We ran HISS on Y₆Mg₂AlIn₃ intermetallic (space group No. 107) and found that its calculated bandgap energy is 0.0 eV.